First-principles data

| Crystal | Symmetry | Case | Theory | Result |
|---|---|---|---|---|
| ordered Sc0.8Al0.2N | I4/mmm, #139 | - | DFT-PBE | formation enthalpy -1.7 eV atom⁻¹ |
| ordered CuIn0.5Ga0.5O2 | P2/m, #10 | - | PBE0 | calculated band gap 2.7 eV |
| TiTaC | Imma, #74 | (001) plane strained biaxially by +0.75% | PET-OMAD-S (machine-learned potential) | elastic strain energy 0.261 meV atom⁻¹; average in-plane stress (tensile positive) 0.211 GPa |
| PbTiS3 | Pm-3m, #221 | under 1.5 GPa | PW91 | density of electronic states g(E) within roughly 0.2 eV on either side of the Fermi level 0.303 states/eV per atom |